First-principles data

Crystal  Space group  Functional  PBEsol frequency of the lowest zone-center optical mode (imaginary given as negative) [1/cm]  PBEsol maximum zone-center phonon frequency without the nonanalytic term [1/cm]  min ωph(q) over cell-doubling q (PBEsol, < 0 if imaginary) [1/cm]  Most negative phonon frequency (PBEsol, 0 if no imaginary modes) [1/cm]  Maximum phonon frequency (PBEsol) [1/cm]  PBEsol mean phonon frequency ⟨ω⟩ [1/cm]
monoclinic hafnium zirconium nitride HfZr5N4  C2/m  PBEsol, harmonic  132  550  36  0  563  304